- bare Si(100), with buckled dimers (p(2×2)), one impact of a neutral 25 eV Kr atom, incident along the normal, on a line that passes 1.79 Å from Si at the top and 0.84 Å from Si 1.4 Å below the top, slab at 0 K: r²SCAN molecular dynamics (remark: not checked against measurements; one trajectory, not a mean) exit energy of the reflected Kr 3.45 eV, scattered Kr energy normalized to its incident energy 13.8 %, θ_out of reflected Kr w.r.t. the surface normal 16 °, angle between the incoming and outgoing velocity vectors of the reflected krypton 164 °